crystal	space group	case	method	result
Cu3 O2	R-3m	-	r2SCAN-L	volume 13 Å³ per atom
Ag1 Br6 Cu1	R-3	-	HSE06	calculated band gap 0.0 eV
Ga1 In1 S3	Cmc21	under uniaxial strain of -0.5% in the [001] direction	rev-vdW-DF2	volume 22 Å³ per atom
Hg1 Se7 Zn6	R3m	-	PET-MAD-S 1.6 (machine-learned potential)	lowest optical phonon at the zone centre (negative if imaginary) 19.89 cm⁻¹